When an O atom (bonded to 1 In and 3 Zn at 1.95 to 2.17 Å) in amorphous In-Zn oxide (In:Zn = 1:2) (defect-free, quenched sample 7) is calculated with r2SCAN (remark: such values missed their lab check; a learned potential made the glass), the ¹⁷O C_Q is -1.97 MHz and the η (EFG) is 0.64.
When the reaction O-H* + InMe3 → O-InMe2* + CH4 (first ligand exchange) on OH-terminated amorphous Al$_2$O$_3$ (7.2 OH/nm²) (slab model with a 1.11 nm² lateral cell) is calculated with rev-vdW-DF2//r2SCAN+rVV10 (remark: not checked against measurements; one patch of a glass that a learned potential made), the ΔE$_{ads}$ before reaction (negative if bound) is -1.05 eV, the overall reaction energy, from separated reactants to separated products is -2.13 eV, the ΔE$_{rxn}$ from the separated reactants to the adsorbed products, prior to desorption is -2.32 eV and the E$_{des}$ of the gaseous product is 0.19 eV.
When the reaction MoHCp(CO)3* + O* → MoH(cyclo[CCHCHCHCH])(CO)3* + OH* on Mo(110) precovered with 11.4 O per nm² (slab area 1.75 × 10⁻¹⁴ cm² per cell) is calculated with harmonic transition-state theory on optB88-vdW//rev-vdW-DF2 (remark: the same calculation in rev-vdW-DF2 missed its lab check on clean surfaces' barriers; a bond is so stretched that an adsorbate may be little more than its pieces; it may split as it lands; the layer rearranges into a lower form than its reference; the layer has a lower arrangement that the search missed; the barrier may be far too high, as the path may not begin at the reactant's lowest pose; the layer rearranges into a higher form than its reference, and a lower one may exist; may be too fast, as any rise to the separated fragments isn't counted), the common logarithm of the rate constant of the forward reaction in s⁻¹ per site, at 200 °C and unit coverages is -12.7, the common logarithm of the rate constant of the forward reaction in s⁻¹ per site, at 300 °C and unit coverages is -8.3 and the common logarithm of the rate constant of the forward reaction in s⁻¹ per site, at 400 °C and unit coverages is -5.2.
When the reaction O-SiCl3* + OH → O-SiCl2(OH)* + Cl (ligand's substitution by a radical; following O-H* + SiCl4 → O-SiCl3* + HCl; the grafted Si is bonded to one O of the surface) on OH-terminated α-cristobalite SiO$_2$(101) with 4.9 OH nm⁻² as single silanols (simulation box cross-sectional area: 1.63 nm2) is calculated with r2SCAN+rVV10, the position of the slab's highest filled level on the vacuum scale prior to the reaction step is -8.24 eV, the lowest unoccupied energy level of the starting slab with respect to vacuum is -1.61 eV and the outward dipole change Δμ per cell (TS − initial surface) is 0.17 e Å.
When the (P$_{\mathrm{N}}$–Li$_{\mathrm{Ga}}$) defect complex in gallium mononitride (charge +1, spin 1/2, about C1 symmetry, nucleus: Li with 3 N at 1.88 to 2.00 Å, 1 P at 2.28 Å and 3 Ga at 2.49 to 2.72 Å, part of the defect, 2.28 Å from the atom with the most spin) is calculated with r2SCAN on HSE06 geometries (remark: this charge is never the stable one), the a$_{iso}$(⁷Li) is 7.68 MHz, the ⁷Li dipolar hyperfine coupling T (A∥ = a$_{iso}$ + 2T) is 1.01 MHz, the ⁷Li quadrupolar coupling constant C$_Q$ is -0.41 MHz and the spin density integrated over the atom's Voronoi cell is 0.018 electrons.
When the (Sn$_{\mathrm{Ga}}$–Li$_{\mathrm{Ga}}$) defect complex in beta-gallium sesquioxide [#12] (charge +1, spin 1, on the Ga site with 4 O at a mean 1.84 Å and the Ga site with 6 O at a mean 2.00 Å, about Cs symmetry, nucleus: Ga with 4 O at 1.82 to 1.86 Å, 3.31 Å from the atom with the most spin, mean of 2 alike) is calculated with r2SCAN on HSE06 geometries, the spin density integrated over the atom's Voronoi cell is -0.002 electrons.
We ran PBEsol on r2SCAN+rVV10 geometries on a shorted capacitor of wurtzite Al0.67Sc0.33N (0001) between Ti-ended TiN(111) electrodes (8 cation planes thick, ordered alloy with zigzag chains of the rarer cation, rock-salt TiN strained to fit the film, abrupt single-domain model, with 1 N removed and 1 O added for each outermost cation at its top interface, polarized away from the top interface) (remark: not checked against measurements; the electrode is strained by up to 5.6%) and found that its n-type Schottky barrier shift at the top interface with respect to the stoichiometric case is 0.27 eV.
We ran r2SCAN on an In atom (bonded to 4 O; to 5 O without the defect; 2.73 Å from the defect) at interstitial H (charge -1; as a hydroxyl; nearest metals In at 2.6 Å, In at 2.7 Å, In at 2.7 Å, In at 2.8 Å and In at 2.9 Å) in amorphous In$_2$O$_3$ (remark: not checked against measurements; a learned potential made the glass; it may ionize in a larger cell; metals trap two of the electrons, and in HSE06 such forms are almost never as stable as charge +1; includes a lasting rearrangement of the glass; without the cell's charged background, about 0.2 eV higher per unit of positive charge; with the core hole its sign may differ) and found that its ΔE$_B$(In 1s, initial state) with respect to the pristine-film In average is 0.39 eV and its In 1s binding energy shift without final-state effects, relative to the same atom in the absence of the defect is 0.04 eV.
When an In atom (bonded to 4 O; to 5 O without the defect; 2.99 Å from the defect) at interstitial H (charge -1; as a hydroxyl; nearest metals In at 2.5 Å, In at 2.6 Å, In at 2.8 Å, In at 3.0 Å and In at 3.3 Å) in amorphous indium-gallium oxide (3:1 In:Ga) is calculated with r2SCAN (remark: not checked against measurements; a learned potential made the glass; it may ionize in a larger cell; metals trap two of the electrons, and in HSE06 such forms are almost never as stable as charge +1; without the cell's charged background, about 0.2 eV higher per unit of positive charge; with the core hole its sign may differ), the ΔE$_B$(In 1s, initial state) with respect to the pristine-film In average is 0.50 eV and the In 1s binding energy shift without final-state effects, relative to the same atom in the absence of the defect is 0.33 eV.
When HCHO* dissociation to HCO* + H* on Cl/Ru(0001) with 5.9 Cl atoms/nm² (slab area 1.02 × 10⁻¹⁴ cm² per cell) is calculated with harmonic transition-state theory on rev-vdW-DF2 (remark: this method missed its lab check on clean surfaces' barriers), the base-10 logarithm of the forward reaction rate constant in s⁻¹ at 200 °C is 13.0, the base-10 logarithm of the forward reaction rate constant in s⁻¹ at 300 °C is 13.1, the base-10 logarithm of the forward reaction rate constant in s⁻¹ at 400 °C is 13.1 and the base-10 logarithm of the per-site reverse rate constant in s⁻¹ at 300 °C and unit coverages is 7.0.
We ran binary-encounter-Bethe (BEB) theory on Hartree-Fock orbitals with an ωB97M-V threshold on gaseous V(tBu)Cl3 (name: (tert-butyl)trichlorovanadium) (remark: not checked against measurements) and found that its total cross section for ionization by electron impact at 10 eV is 0.105 Å², its total cross section for ionization by electron impact at 12 eV is 0.338 Å², its total cross section for ionization by electron impact at 15 eV is 2.25 Å², its total cross section for ionization by electron impact at 20 eV is 7.05 Å², its total cross section for ionization by electron impact at 30 eV is 14.1 Å² and its total cross section for ionization by electron impact at 50 eV is 20.3 Å².
When gaseous SnH2Me2 (name: dihydridodimethyltin) is calculated with binary-encounter-Bethe (BEB) theory on G0W0 levels//ωB97X-D3(BJ) (remark: not checked against measurements), the total cross section for ionization by electron impact at 100 eV is 10.8 Å², the total cross section for ionization by electron impact at 200 eV is 8.17 Å², the total cross section for ionization by electron impact at 500 eV is 4.60 Å² and the total cross section for ionization by electron impact at 1000 eV is 2.74 Å².
We ran r2SCAN on PBEsol geometries on randomly placed Mg atoms on W sites in W [Im-3m] (12.0 per 100 lattice sites) and found that its g(E$_F$), electronic density of states per atom at the Fermi level is 0.48 states/(eV atom).
We ran r2SCAN on an O atom (bonded to 3 In; to 4 In without the defect; 2.88 Å from the defect) at an O vacancy holding one H (charge -1; as H on metal; the missing O was bonded to 4 In; nearest metals In at 1.7 Å, In at 2.4 Å, In at 2.4 Å, In at 2.8 Å and Zn at 3.4 Å) in amorphous indium-zinc oxide (5:1 In:Zn) (remark: not checked against measurements; a learned potential made the glass; metals trap two of the electrons, and in HSE06 such forms are almost never as stable as charge +1; without the cell's charged background, about 0.2 eV higher per unit of positive charge; with the core hole its sign may differ) and found that its ΔE$_B$(O 1s, initial state) with respect to the pristine-film O average is -0.03 eV and its O 1s binding energy shift without final-state effects, relative to the same atom in the absence of the defect is -0.38 eV.
When Sn(NMe2)4 adsorbed on Si(111), with one Cl on each top Si atom (adsorbed as the whole molecule, 0.87 per square nanometre) is calculated with rev-vdW-DF2//r2SCAN+rVV10 (remark: not checked against measurements), the adsorption energy E$_{ads}$ (negative = exothermic) is -0.55 eV.
When substitutional C on an O site near the amorphous SiO$_2$/amorphous InGaZnO$_4$ interface (1.7 Å into the a-InGaZnO$_4$ from interface 1) is calculated with r2SCAN (remark: one site in one model; one charge is only metastable; the glass itself may hold the carrier; the same calculation in HSE06 missed its lab check), the (0/-1) charge transition level above the a-InGaZnO$_4$ VBM is 1.74 eV and the (-1/-2) charge transition level above the a-InGaZnO$_4$ VBM is 2.25 eV.
When the (Y$_{\mathrm{Hf}}$–Si$_{\mathrm{Hf}}$) defect complex in o-hafnium(IV) oxide [#29] (ground-state structure at each charge state q) is calculated with HSE06 (remark: not checked against measurements), the hydrostatic strain-induced shift in formation energy for charge state q = -1 at ΔV/V = -1.5%, with E$_F$ at the valence band maximum is 185 meV, the hydrostatic strain-induced shift in formation energy for charge state q = -1 at ΔV/V = +1.5%, with E$_F$ at the valence band maximum is -195 meV, the E$_{form}$(ε$_{biax}$ = -2%) − E$_{form}$(ε$_{biax}$ = 0), (001) plane, q = -1, E$_F$ = E$_V$ is 294 meV, the E$_{form}$(ε$_{biax}$ = +2%) − E$_{form}$(ε$_{biax}$ = 0), (001) plane, q = -1, E$_F$ = E$_V$ is -560 meV, the ΔE^f (q = -1, E$_F$ = E$_v$, σ ∥ [100], ε = -1%) is 69 meV and the ΔE^f (q = -1, E$_F$ = E$_v$, σ ∥ [100], ε = +1%) is -103 meV.
We ran r2SCAN on a Zn atom (neighbours O at 1.86, 1.89 and 1.97 Å; nearest metal In at 3.06 Å; 2.17 Å from the defect) at an O vacancy with one H 3.4 Å away (charge 0; as H on metal; the missing O was bonded to 2 In and 2 Ga; the metals nearest to the vacant site are Ga at 1.9 Å, In at 2.0 Å, Zn at 2.2 Å, Ga at 2.9 Å and Zn at 3.7 Å) in amorphous In-Ga-Zn-O (In:Ga:Zn = 3:2:1) (remark: not checked against measurements; a learned potential made the glass; the isotropic part lacks core polarization; this form is never the stable one in HSE06) and found that its a$_{iso}$(⁶⁷Zn) is 29.5 MHz, its smallest-magnitude ⁶⁷Zn A-tensor principal component is 26.7 MHz, its ⁶⁷Zn HFC tensor principal value of intermediate magnitude is 27.9 MHz and its ⁶⁷Zn hyperfine tensor eigenvalue of greatest magnitude is 33.8 MHz.
We ran rev-vdW-DF2 on the reaction Si3H8* → SiH3SiH2* + SiH3* on Si-terminated IrSi(011) (axes b < a < c) precovered with 5.1 F per nm² (slab area 1.57 × 10⁻¹⁴ cm² per cell) (remark: this method missed its lab check on clean surfaces' barriers; the surface itself rearranges; any barrier to entering the layer is left out; only an estimate, as no saddle converged; further bonds break past the saddle) and found that its E$_{TS}$ relative to the gas-phase reactant is -0.67 eV.
When Sc on Hf's site next to Ti on Hf's site in HfZrO4 [Pc] (polar orthorhombic phase, Hf and Zr in alternate (001) planes, charge 0, spin 1/2, about C1 symmetry, nucleus: Sc with 7 O at 2.10 to 2.32 Å, part of the defect, 2.16 Å from the atom with the most spin) is calculated with DD-PBE0 on HSE06 geometries (remark: not checked against measurements; a lower, rearranged state exists; the sign means little, as η is near 1), the C$_Q$(⁴⁵Sc) is -9.34 MHz.
When Sr+Ge co-substituted GaN in the zinc blende structure (cation site fractions: Sr 12.5%, Ge 12.5%) (relaxed lattice parameters and positions (zero stress), one Ga$_{36}$Sr$_6$Ge$_6$N$_{48}$ SQS, no configurational averaging) is calculated with HSE06 on r2SCAN+rVV10 geometries (remark: not checked against measurements), the E$_{VBM}$ − E$_{VBM}$(wurtzite), aligned at the anions is -0.14 eV and the conduction band edge position relative to the wurtzite conduction band edge, aligned at the anions is 0.00 eV.
We ran collision-limit rate theory on r2SCAN-D4//ωB97X-D3(BJ) on the reaction of Ga(CH$_3$O)$_2$F with CH$_3$OH to form Ga(CH$_3$O)$_3$ and HF in the gas phase (remark: the same calculation in ωB97M-V missed its lab check on rates; no saddle was found, and the real rate may be far lower) and found that its upper-bound log₁₀[k$_∞$(100 °C)/(cm³ molec⁻¹ s⁻¹)] is -14.5, its upper-bound log₁₀[k$_∞$(200 °C)/(cm³ molec⁻¹ s⁻¹)] is -13.6, its upper-bound log₁₀[k$_∞$(300 °C)/(cm³ molec⁻¹ s⁻¹)] is -13.0 and its upper-bound log₁₀[k$_∞$(400 °C)/(cm³ molec⁻¹ s⁻¹)] is -12.5.
We ran LAK on r2SCAN geometries on an O atom (bonded to 2 Ga and 2 Zn; to 2 Ga and 1 Zn without the defect; 2.83 Å from the defect) at an O vacancy holding one H (charge -1; as H on metal; the missing O was bonded to 3 Ga; nearest metals Ga at 1.8 Å, Ga at 1.8 Å, Ga at 2.5 Å, Ga at 3.4 Å and Ga at 3.7 Å) in amorphous gallium-zinc oxide (5:1 Ga:Zn) (remark: such values missed their lab check; a learned potential made the glass; metals trap two of the electrons; the sign means little, as η is near 1) and found that its ¹⁷O C_Q is 2.75 MHz.
When a freestanding 1.09 nm (112) film of niobium monophosphide [#109] (10-atomic-layer slab, asymmetric termination, ordered Cl adsorption on the Nb-terminated top side at a coverage of 3.4 × 10¹⁴ atoms/cm²) is calculated with RPBE on rescaled r2SCAN geometries (remark: this method missed its lab check on elements' work functions), the (Φ$_{top}$ + Φ$_{bottom}$)/2 is 4.46 eV.